DFT results

## Au2CuPbSe4 [I-42m]
PET-OMat-S (machine-learned potential) results
B0: 55 GPa